First-principles data

Zr2IrSi [Amm2, no. 38] by r2SCAN meta-GGA -> worst-axis ρ_0λ 15.7 ×10⁻¹⁶ Ω m²
HgZr2Br4 [C2/m, no. 12] by r2SCAN+rVV10 -> m_e* 0.90 m_0
BaAgSF [P4/nmm, no. 129] by HSE06 hybrid DFT -> calculated electronic band gap 2.5 eV
VPt8Zn2 [C2/m, no. 12] by r2SCAN meta-GGA -> magnitude of the V spin magnetic moment with spin-orbit coupling 1.29 Bohr magnetons
Ac3PtO6 [P2/m, no. 10] by r2SCAN meta-GGA -> magnitude of the Pt spin magnetic moment with spin-orbit coupling 0.35 Bohr magnetons
Y2GeO4(CO3) [P-1, no. 2] by r2SCAN meta-GGA -> first-order pressure coefficient of the electronic gap 47.4 meV/GPa, calculated slope of E_g versus the natural logarithm of volume -6.15 eV, calculated a_V (lowest direct gap) -6.15 eV, bulk modulus under hydrostatic loading 130 GPa
Ge2VBr6 [C2/m, no. 12] by r2SCAN+U+rVV10 -> magnetic moment 0.3 μ_B/atom
EuSnP [P4/nmm, no. 129] by r2SCAN+rVV10 (remark: metallic, and in good metals electrons carry most of the heat) -> K/G 1.50, longitudinal acoustic velocity 3.98 km s⁻¹, transverse sound velocity 2.36 km s⁻¹, mean acoustic wave velocity 2.62 km s⁻¹, T_D 263 K, glass limit of κ_lat 0.55 W/m·K